Simulation summary

[r²SCAN] PtPd3Te8 (P-3m1): unit-cell edge length a = 4.068 Å, lattice constant c = 21.07 Å, ρ = 8.445 g/cc, average distance from each atom to its closest neighbor = 2.716 Å, minimum interatomic distance = 2.709 Å